Calculated properties

crystal & space group & system & measured & functional & result \\
\hline
ordered Mg$_{0.75}$Zn$_{0.25}$Te & I$\bar{4}$2m, no. 121 & - & - & G0W0 with spin-orbit coupling & theoretical band gap 3.41 eV \\
Cu$_{5}$Al$_{3}$ & Cmmm, no. 65 & (221) surface plane & - & r2SCAN meta-GGA & work function 4.78 eV \\
Mn$_{5}$Ge$_{3}$ & P6$_{3}$/mcm, no. 193 & - & - & r2SCAN meta-GGA & volume 14.0 Å³ per atom \\
In$_{2}$Te & P$\bar{3}$m1, no. 164 & - & In2Te (phase not stated): formation enthalpy -19 kcal/mol, or -0.275 eV/atom (298 K) & r2SCAN meta-GGA & formation energy -0.25 eV per atom \\
YZrPd6 & P4/mmm & (112) surface & - & r2SCAN meta-GGA & work function 4.35 eV \\
La2Cu7Ga3 & P2/m & (001) surface & - & r2SCAN meta-GGA & adsorption energy of whole CH4 in r2SCAN -0.17 eV \\
CuMg$_{2}$AlSe$_{4}$ & I$\bar{4}$2m, no. 121 & - & - & r2SCAN+rVV10 & density 4.00 g/cm³; energy above competing phases 29 meV/atom; cohesive energy 3.87 eV/atom \\
Ag$_{2}$Zn(CO$_{3}$)$_{2}$ & R$\bar{3}$, no. 148 & substitutional Li impurity at the Zn site & - & the study of a defect (r2SCAN, against HSE06's band edges, with one trapped carrier's self-interaction removed) & defect's formation energy in mid-gap, under the growth that favours it 0.12 eV \\
RbMgAuS$_{2}$ & Cmme, no. 67 & - & - & r2SCAN meta-GGA & volume 25.8 Å³ per atom \\
Ca6Mg2Cd & P-62m & - & - & r2SCAN+rVV10 & volume 35.1 Å³ per atom \\
Ni6CuAl & P4/mmm & - & - & r2SCAN meta-GGA & volume 10.8 Å³ per atom \\
C$_{6}$ON$_{4}$ & P2$_{1}$/c, no. 14 & (30$\bar{2}$) surface plane & - & r2SCAN+rVV10 & surface energy 0.16 J/m² \\
B2 HfCo & Pm-3m & (110) surface, slab: large & - & learned potential, on a structure that it relaxed and DFT didn't & adsorption energy of H by a learned potential, on a structure that it relaxed and DFT didn't -0.86 eV; adsorption energy of CH3 by a learned potential, on a structure that it relaxed and DFT didn't -0.12 eV; adsorption energy of H less that of CH3 by a learned potential, on a structure that it relaxed and DFT didn't -0.74 eV \\
Sr$_{4}$Sn$_{11}$MoO$_{16}$ & P1, no. 1 & - & - & r2SCAN meta-GGA & net magnetic moment 0.12 μB per atom \\
ordered CuIn$_{0.5}$Al$_{0.5}$Te$_{2}$ & I$\bar{4}$, no. 82 & - & - & r2SCAN meta-GGA & formation energy -0.40 eV per atom \\
C40 TaGe$_{2}$ & - & compare: mixture & band gap 0 eV (C40, a metal, no gap) & DFT (PBEsol) & band gap in PBEsol 0.00 eV \\
InAlN2 & P3m1 & - & Al0.5In0.5N (alloy, wurtzite, P63mc): optical gap 2.56 eV (film, sputtered on sapphire, degenerate n-type 10^20-10^21 cm-3, Burstein-Moss shifted) & r2SCAN+rVV10 & theoretical band gap 1.35 eV \\
CoNi$_{4}$ & R$\bar{3}$m, no. 166 & - & - & r2SCAN meta-GGA & bulk modulus 220 GPa \\
NiAs-type CoSb & - & (20$\bar{2}$1) surface plane & - & r2SCAN+rVV10 & surface energy 1.39 J/m² \\
NbV & Pm-3m & (111) surface & - & r2SCAN meta-GGA & work function 3.82 eV \\
CuTaS$_{3}$ & Pnma, no. 62 & - & - & r2SCAN+rVV10 & density 5.82 g/cm³; energy above competing phases -46 meV/atom; cohesive energy 5.26 eV/atom \\
Zn17RhW18N36 & C2/m & - & - & r2SCAN meta-GGA & bulk modulus 284 GPa \\
Ir$_{7}$In & Fm$\bar{3}$m, no. 225 & - & - & r2SCAN meta-GGA & net magnetic moment 0.00 μB per atom \\
Sc$_{6}$CoTe$_{2}$ & P$\bar{6}$2m, no. 189 & (10$\bar{1}$0) surface plane & - & r2SCAN meta-GGA & work function 3.18 eV \\
YSc$_{2}$Sn & Cmcm, no. 63 & - & - & r2SCAN meta-GGA & density 4.70 g/cm³; energy above competing phases 23 meV/atom; cohesive energy 4.41 eV/atom; states at Fermi level 0.65 per eV per atom \\
YCoC$_{2}$ & Amm2, no. 38 & (211) surface plane, NM calculation & - & r2SCAN meta-GGA & surface energy 1.90 J/m² \\
Sc$_{2}$C & P$\bar{3}$m1, no. 164 & (01$\bar{1}$3) surface plane & - & r2SCAN+rVV10 & surface energy 1.43 J/m² \\
LaAl3Ge3 & P63/mmc & - & - & r2SCAN, from the Fermi surface & mean plasma frequency 1.31 eV \\
Co2TiGe & Fm-3m & (211) surface & - & r2SCAN meta-GGA & surface energy 2.48 J/m² \\
perovskite CaSnO$_{3}$ & - & - & - & r2SCAN+U & net magnetic moment 0.00 μB per atom \\
La$_{2}$GaTe & R$\bar{3}$m, no. 166 & neutral missing Te atom, at the Te-rich extreme & - & r2SCAN+rVV10 & formation energy 4.47 eV \\
Zn$_{3}$SeS$_{2}$ & P3m1, no. 156 & - & - & a fit to the RPA's screening (on r2SCAN's bands) & inverse range of the screening 1.26 Å⁻¹ \\